{"formula": "α-cristobalite SiO2(101) with a single-silanol density of 4.9 nm⁻²", "case": "reaction O-H* + GeCl4 + NMe3 → O-GeCl3* + NMe3·HCl (first ligand exchange), 1.63 nm² cell", "xc": "transition-state theory on HSE06-D3(BJ)//r²SCAN+rVV10 with a ωB97M-V cluster correction", "remark": "r2SCAN+rVV10 missed its lab check on barriers; the products lie above the transition state", "base-10 log of the elementary-step rate constant, in s⁻¹, from the adsorbed initial state at 100 °C": 3.9, "base-10 log of the elementary-step rate constant, in s⁻¹, from the adsorbed initial state at 200 °C": 5.6, "base-10 log of the elementary-step rate constant, in s⁻¹, from the adsorbed initial state at 300 °C": 6.6, "base-10 log of the elementary-step rate constant, in s⁻¹, from the adsorbed initial state at 400 °C": 7.4}